DFT results

Formula & Space group & Case & Functional & Result \\
\hline
In$_3$Y & Fm$\bar{3}$m & at p = 3 GPa & r2SCAN & lattice constant a 7.347 Å; density 7.259 g/cm³; mean distance to the nearest neighbour 3.181 Å; mean distance from the In site to its 8 nearest neighbours 3.181 Å \\
CaCuO$_2$ & P4/mmm & - & PBE & volume 12 Å³ per atom \\
ClF$_6$K$_2$Pb & Fm$\bar{3}$m & - & TPSS & density of states within about 0.2 eV of the Fermi level 0.847 states/eV per atom \\
NSW$_4$ & I$\bar{4}$m2 & - & PBE & volume 14 Å³ per atom \\